compound  case  functional  remark  Voronoi spin population of the atom [electrons]
baddeleyite-type HfO2  complex formed by a H interstitial defect and a Ca-on-Hf substitution, charge 0, spin 1/2, about C1 symmetry, nucleus: Ca with 1 H at 2.18 Å and 7 O at 2.21 to 2.48 Å, part of the defect, 2.48 Å from the atom with the most spin  DD-PBE0 on HSE06 geometries  this charge is never the stable one  0.007